First-principles data

[r2SCAN ΔSCF] α-Al2O3 in R-3c, C on Al's site next to N on O's site, charge -2, atom: Al with 5 O at 1.77 to 2.06 Å and 1 N at 2.10 Å, 2.1 Å from the defect (remark: such values missed their lab check, which had only other elements): E_B(Al 2p) − E_B(Al 2p, perfect crystal) = -0.66 eV, initial-state term of ΔE_B(Al 2p) (defective minus perfect crystal) = -0.62 eV, core-hole screening component of the aluminum 2p XPS chemical shift vs. the defect-free crystal = -0.04 eV
[HSE06 ΔSCF on r2SCAN geometries] wurtzite AlN in P63mc, no. 186, substitutional Re on the Al site (Re_Al), charge 0, atom: Al with 4 N at 1.89 to 1.95 Å, 4.5 Å from the defect (remark: such values missed their lab check, which had only other elements): E_B(Al 2p) − E_B(Al 2p, perfect crystal) = 0.31 eV
[PBEsol ΔSCF on r2SCAN geometries] zinc-blende AlAs, substitutional Ge on the Al site (Ge_Al), charge +1, atom: Al with 4 As at 2.45 to 2.49 Å, 4.0 Å from the defect (remark: such values missed their lab check, which had only other elements): E_B(Al 2p) − E_B(Al 2p, perfect crystal) = 0.31 eV
[r2SCAN ΔSCF on HSE06 geometries] amorphous Al2O3/amorphous InGaZnO4 heterostructure, Al atom (bonded to 3 O at 1.72 to 1.77 Å and 1 N at 1.87 Å; bonded to the added N; 0.5 Å into the amorphous Al2O3 from the interface) at an O vacancy with added NH (charge +2; 1.4 Å into the amorphous InGaZnO4 from the interface) in a stack (remark: atoms' shifts narrowly missed their lab check; one small model of the interface; includes a wider rearrangement of the stack; the passivant doesn't stay bonded at the defect; the frozen core made Al's shifts 12% off in test molecules): Al 2p core-electron binding energy shift (ΔCEBE), zeroed at the interior average of the amorphous Al2O3 film without the defect = 0.35 eV
[PBEsol ΔSCF on HSE06 geometries] Al2O3-covered Al0.25Ga0.75N(0001), Al atom (bonded to 3 N at 1.89 to 1.98 Å and 1 Ga at 2.68 Å; 1.8 Å from the defect's centre; 6.2 Å into the Al0.25Ga0.75N from the interface at the Ga face (0001) of Al0.25Ga0.75N) at an N vacancy (charge -1; 6.1 Å into the Al0.25Ga0.75N from the interface at the N face (000-1) of Al0.25Ga0.75N) in a stack (remark: atoms' shifts narrowly missed their lab check; one small model of the interface; the glass has partly ordered; the frozen core made Al's shifts 12% off in test molecules): Al 2p BE shift vs. the same atom without the defect = -0.52 eV, Al 2p binding-energy shift excluding final-state screening, vs. the same atom with no defect = 0.02 eV, ΔE_B^final(Al 2p), screening term only, vs. the same atom without the defect = -0.54 eV
[HSE06 ΔSCF] overlayer of Al2O3 on (001)-oriented In0.5Ga0.5As terminated by arsenic atoms, Al atom (bonded to 6 O at 1.86 to 2.15 Å; 3.0 Å into the amorphous Al2O3 from the interface) in a stack (remark: atoms' shifts narrowly missed their lab check; one small model of the interface; the alloy is an ordered stand-in; the frozen core made Al's shifts 12% off in test molecules): Al 2p XPS peak shift towards higher binding energy from the average position inside the amorphous Al2O3 = -0.19 eV
[r2SCAN ΔSCF on HSE06 geometries] amorphous ZrO2/amorphous Al2O3 heterostructure, Al atom (bonded to 4 O at 1.71 to 1.85 Å; 2.7 Å from the defect's centre; 4.4 Å into the amorphous Al2O3 from the interface) at an O vacancy (charge +2; 5.2 Å into the amorphous Al2O3 from the interface) in a stack (remark: atoms' shifts narrowly missed their lab check; one small model of the interface; includes a wider rearrangement of the stack; the frozen core made Al's shifts 12% off in test molecules): Al 2p BE shift vs. the same atom without the defect = 1.36 eV
[PBEsol ΔSCF on HSE06 geometries] amorphous Al2O3 on amorphous SiO2, Al atom (bonded to 4 O at 1.70 to 1.80 Å; 2.3 Å from the defect's centre; at the interface) at interstitial H (charge +1; 1.5 Å into the amorphous SiO2 from the interface) in a stack (remark: atoms' shifts narrowly missed their lab check; one small model of the interface; includes a wider rearrangement of the stack; the frozen core made Al's shifts 12% off in test molecules; not converged with the cell's size): Al 2p BE shift vs. the same atom without the defect = 0.34 eV, Al 2p binding-energy shift excluding final-state screening, vs. the same atom with no defect = 0.28 eV
[PBEsol ΔSCF on HSE06 geometries] Al2O3 on Ge(001), Al atom (bonded to 4 O at 1.72 to 1.78 Å; 5.6 Å into the amorphous Al2O3 from the interface) in a stack (remark: atoms' shifts narrowly missed their lab check; one small model of the interface; the frozen core made Al's shifts 12% off in test molecules): Al 2p XPS peak shift towards higher binding energy from the average position inside the amorphous Al2O3 = -0.51 eV, initial-state Al 2p CLS (vs. a-Al2O3 interior average) = -0.51 eV, Al 2p binding-energy shift due to final-state effects (reference: average line inside the amorphous Al2O3 film) = 0.00 eV
[PBEsol ΔSCF on r2SCAN geometries] Si-I, Al–Na defect pair (Al_Si–Na_i), charge 0, atom: Al with 4 Si at 2.36 to 2.51 Å and 1 Na at 2.53 Å, part of the defect (remark: such values missed their lab check, which had only other elements; one k-point can split like atoms by about 0.3 eV): Al 2p core-level binding energy shift relative to substitutional Al on the Si site in charge state -1 = 0.58 eV